Computed values

[DFT (PBEsol)] AgCu₂Sn (space group P6̄m2, No. 187): calculated density = 9.057 g/cm^3, ⟨dNN⟩ = 2.678 Å, a-axis lattice constant = 3.013 Å, lattice parameter c = 8.248 Å, avg. NN distance at the Sn site (12 neighbors) = 2.875 Å
[DFT (PBE)] W₃NbO₈ (space group P2/m, No. 10): calculated density = 9.353 g/cm^3, ⟨dNN⟩ = 1.989 Å, a-axis lattice constant = 4.999 Å, unit cell dimension b = 2.743 Å, lattice parameter c = 10.00 Å, lattice angle β of the conventional cell = 90.21 deg
[DFT (PBE)] Y₂LuScO₆ (space group R3, No. 146), R3 atomic arrangement with 50% mixed pairs: calculated density = 5.976 g/cm^3, ⟨dNN⟩ = 2.164 Å, a-axis lattice constant = 5.652 Å, lattice parameter c = 29.75 Å
[r2SCAN meta-GGA] Hf4Ta2CN5 (space group P-3m1): calculated density = 14.14 g/cm^3, ⟨dNN⟩ = 2.219 Å, a-axis lattice constant = 3.093 Å, lattice parameter c = 16.41 Å, avg. NN distance at the Ta site (6 neighbors) = 2.219 Å
[DFT (PBEsol)] Ta₃Ti₃C₄ (space group P3m1, No. 156): calculated density = 9.721 g/cm^3, ⟨dNN⟩ = 2.121 Å, a-axis lattice constant = 3.091 Å, lattice parameter c = 15.17 Å, mean radius of the first coordination shell around the tantalum site = 2.177 Å
[DFT (PBE)] sodium iron trifluoride (space group Cmcm, No. 63), antiferromagnetic order between adjacent (010) planes: calculated density = 3.673 g/cm^3, ⟨dNN⟩ = 2.140 Å
[r2SCAN meta-GGA] cobalt blue (CoAl₂O₄) (remark: not the ground state): calculated density = 4.440 g/cm^3, ⟨dNN⟩ = 1.918 Å, a-axis lattice constant = 8.089 Å, avg. NN distance at the Al site (6 neighbors) = 1.913 Å; vs measured: density 4370 kg/m³, or 4.37 g/cm³ (291 K), a = 8.1 Å (H1_1 (spinel type), diffraction)
[r2SCAN meta-GGA] ScBa2TaO6 (space group P4/mmm), P4/mmm order with 33% unlike pairs: calculated density = 7.042 g/cm^3, ⟨dNN⟩ = 2.173 Å
[DFT (PBE)] ZrNbN₂ (space group P6̄m2, No. 187): calculated density = 7.804 g/cm^3, ⟨dNN⟩ = 2.231 Å, a-axis lattice constant = 3.063 Å, lattice parameter c = 5.557 Å
[DFT (PBEsol)] Na₄PtPd (space group R3̄m, No. 166): calculated density = 4.235 g/cm^3, ⟨dNN⟩ = 2.907 Å, a-axis lattice constant = 4.781 Å, lattice parameter c = 23.38 Å, mean radius of the first coordination shell around the sodium site = 3.112 Å
[DFT (PBE)] K₄SnS₄ (space group P4̄3m, No. 215): calculated density = 2.352 g/cm^3, ⟨dNN⟩ = 2.793 Å, a-axis lattice constant = 6.579 Å, avg. NN distance at the K site (7 neighbors) = 3.339 Å
[DFT (PBE)] scandium aluminate (space group R3, No. 146), R3 atomic arrangement with 50% mixed pairs: calculated density = 3.854 g/cm^3, ⟨dNN⟩ = 1.946 Å, a-axis lattice constant = 5.099 Å, lattice parameter c = 27.54 Å; vs measured: ScAlO3 (perovskite, Pnma): density 4.28 g/cm³
[DFT (PBEsol)] rock-salt sodium bromide (space group Fm3̄m, No. 225): calculated density = 3.277 g/cm^3, ⟨dNN⟩ = 2.965 Å, a-axis lattice constant = 5.930 Å, avg. NN distance at the Br site (6 neighbors) = 2.965 Å; vs measured: density 3.2 g/cm³ (single crystal, 293 K), a = 5.96 Å (cubic, single crystal)
[DFT (PBE)] IrPtSi2 (space group Pmn21): calculated density = 12.38 g/cm^3, ⟨dNN⟩ = 2.417 Å, a-axis lattice constant = 3.573 Å, unit cell dimension b = 5.476 Å, lattice parameter c = 6.083 Å, avg. NN distance at the Pt site (10 neighbors) = 2.674 Å
[PBE+D3(BJ)] CuHgCl₄ (space group P4̄m2, No. 115): calculated density = 4.405 g/cm^3, ⟨dNN⟩ = 2.396 Å, avg. NN distance at the Hg site (4 neighbors) = 2.531 Å
[r2SCAN meta-GGA] lanthanum tantalate (space group P2₁/c, No. 14): calculated density = 7.530 g/cm^3, ⟨dNN⟩ = 2.033 Å, a-axis lattice constant = 5.837 Å, unit cell dimension b = 5.215 Å, lattice parameter c = 5.753 Å, lattice angle β of the conventional cell = 104.8 deg
[DFT (PBE)] Au2In (space group Amm2): calculated density = 13.95 g/cm^3, unit cell dimension b = 3.384 Å, avg. NN distance at the Au site (12 neighbors) = 3.066 Å
[DFT (PBE)] ordered In₀.₈Al₀.₂Sb (space group R3m, No. 160): calculated density = 5.170 g/cm^3, ⟨dNN⟩ = 2.815 Å, a-axis lattice constant = 4.633 Å, lattice parameter c = 56.77 Å, avg. NN distance at the Al site (4 neighbors) = 2.767 Å
[DFT (PBEsol)] InBSCl₄ (space group F4̄3m, No. 216): calculated density = 3.017 g/cm^3, ⟨dNN⟩ = 2.340 Å, a-axis lattice constant = 8.704 Å, mean radius of the first coordination shell around the chlorine site = 1.832 Å
[DFT (PBEsol)] ScC2 (space group P6/mmm): calculated density = 4.651 g/cm^3, ⟨dNN⟩ = 1.880 Å, a-axis lattice constant = 2.760 Å, lattice parameter c = 3.733 Å, avg. NN distance at the C site (3 neighbors) = 1.593 Å
[DFT (PBEsol)] zinc-blende ZnSe (space group F-43m), +1% biaxial strain in the (001) plane: calculated density = 5.308 g/cm^3, ⟨dNN⟩ = 2.448 Å, shortest Zn–neighbor distance in the first coordination shell = 2.448 Å, d_max from Zn to its first coordination shell = 2.448 Å, lattice strain perpendicular to the (001) planes = -1.202 %; vs measured: unstrained ZnSe (zincblende, F-43m): density 5.27 g/cm³
[DFT (PBEsol)] HfTiNbN₃ (space group Cmmm, No. 65): calculated density = 9.567 g/cm^3, ⟨dNN⟩ = 2.170 Å, a-axis lattice constant = 4.374 Å, unit cell dimension b = 13.12 Å, lattice parameter c = 4.371 Å
[DFT (PBEsol)] Ca2BiCl (space group P3m1): calculated density = 3.941 g/cm^3, ⟨dNN⟩ = 2.883 Å, a-axis lattice constant = 4.645 Å, lattice parameter c = 7.319 Å, avg. NN distance at the Bi site (6 neighbors) = 3.109 Å
[DFT-LDA] samarium monotelluride (space group P6₃/mmc, No. 194), optimized from the NiAs prototype: calculated density = 7.270 g/cm^3, ⟨dNN⟩ = 3.169 Å, a-axis lattice constant = 4.393 Å, lattice parameter c = 7.598 Å, minimum nearest-neighbour distance for Sm = 3.169 Å; vs measured: SmTe (NaCl type, Fm-3m): density 6.4391 g/cm³ (powder, 300 K, X-ray diffraction)